Simulation summary

compound; space group; system; method; calculated smallest direct gap [eV]
Ga6AlN2As5; Cm, #8; at the lattice parameters of Ga6AlN2P5; HSE; 1.274